Computed values

When Pt4AgAu (P3m1) is calculated with r2SCAN, the shear modulus is 50 GPa and the Young's modulus is 140 GPa.
When CoZn3 (213) (I4/mmm) is calculated with r2SCAN+rVV10, the surface energy is 1.76 J/m2.